First-principles data

[hybrid DFT (HSE06)] wurtzite ZnO (space group P63mc), vacancy of Zn, charge +1, spin 3/2, about C3v symmetry, nucleus: Zn with 4 O at 1.96 to 1.98 Å, 3.58 Å from the atom with the most spin, mean of 3 alike: ⁶⁷Zn quadrupolar coupling constant C_Q = -1.83 MHz, EFG asymmetry parameter η = 0.46, Voronoi atomic spin population ρ = -0.001 electrons, atomic p spin population ρ_p (PAW sphere) = -0.001 electrons, d-orbital spin population in the atom's PAW sphere = 0.001 electrons
[PBEsol on HSE06 geometries] indium gallium zinc oxide (space group P2/m), Zn_Ga center, Ga and Zn ordered in rows, charge +1, spin 1, about Cs symmetry, nucleus: Zn with 5 O at 1.93 to 2.18 Å, part of the defect, 2.07 Å from the atom with the most spin (remark: the sign means little, as η is near 1): ⁶⁷Zn quadrupolar coupling constant C_Q = -12.3 MHz